Simulation summary

AuCu6Ni in P4/mmm by DFT-r2SCAN -> mean Bader effective charge Q_B of Ni -0.07 e, mean Bader effective charge Q_B of Cu 0.11 e, mean Bader effective charge Q_B of Au -0.57 e
CuSnO5As in C2/c by DFT-r2SCAN -> ε_2^inter(0.5 eV) 4.5, ε_2^inter(0.75 eV) 3.7, ε_2^inter(1 eV) 2.6, ε_2^inter(1.25 eV) 1.8, ε_2^inter(1.5 eV) 1.4, ε_2^inter(2 eV) 1.0